rhombohedral zirconium carbide Zr₇C₂ in R3m / r²SCAN / net spin moment: 0.0 μB per atom
monoclinic tungsten molybdenum oxide W₂MoO₇ in P2₁/c / r2SCAN+U+rVV10 / net spin moment: 0.4 μB per atom
tetragonal zinc aluminum phosphide Zn₂Al₅P₉ in I-4m2 / r²SCAN / net spin moment: 0.0 μB per atom
tetragonal chromium ruthenium oxide CrRuO₅ in P4/n / HSE06+D3 / net spin moment: 0.0 μB per atom
rhombohedral indium zirconium fluoride InZr₃F₁₃ in R-3m / r2SCAN+rVV10 / net spin moment: 0.0 μB per atom
RbTc4O8 in I4/m / r²SCAN / net spin moment: 0.0 μB per atom
PO in Cmce / r2SCAN+rVV10 / net spin moment: 0.0 μB per atom
triclinic Y₂CoSe₂F₄ in P-1 / r2SCAN+rVV10 / net spin moment: 0.0 μB per atom